| Formula | Functional | Remark | Rate per path of the adatom exchange mechanism with a surface-layer atom at 25 °C [s⁻¹] | Rate per path of the adatom exchange mechanism with a surface-layer atom at 100 °C [s⁻¹] | Rate per path of the adatom exchange mechanism with a surface-layer atom at 250 °C [s⁻¹] | Rate per path of the adatom exchange mechanism with a surface-layer atom at 400 °C [s⁻¹] |
|---|---|---|---|---|---|---|
| a single Mo adatom on one layer of pseudomorphic Co on Cu(100) | transition-state theory on RPBE with PBEsol's prefactor | not checked against measurements; the adatom is metastable, as it's lower once it enters or rearranges the surface; the added element's arrangement is assumed; the prefactor is assumed, and may be tenfold off | 500000 | 1.1e+07 | 3.4e+08 | 2.4e+09 |